Compound & Case & Theory & Remark & Bader charge of the reacting In atom at the transition state [e] & Bader charge of the reacting P atom at the transition state [e] \\
\hline
clean InP(110) & reaction Si2H6(g) → SiH3* + SiH3* (dissociative adsorption; SiH3 goes to the In atom and SiH3 to the P atom) at two top atoms that face each other across a trough (bare In and bare P), 1.47 nm² cell & r²SCAN+rVV10 & charges from the smooth valence density & 0.86 & -0.94 \\